We ran HSE03 on rhombohedral SrTiO<sub>3</sub> [R3m, No. 160] and found that its calculated smallest direct gap is 3.462 eV. In the lab, SrTiO3 (cubic perovskite) shows a smallest direct gap of 3.75 eV (298 K, Gamma-Gamma).

When rhombohedral LiNbSe<sub>3</sub> [R3c, No. 161] is calculated with HSE06@PBE, the calculated smallest direct gap is 1.173 eV.